Computed values

crystal	space group	functional	remark	mixing energy relative to HfZr3O8 and HfSn3O8 in the C2/m structure [meV/atom]
SnZr2HfO8	P-1, triclinic	optB88-vdW	doubtful: it includes the strain energy of another functional's geometry	12.31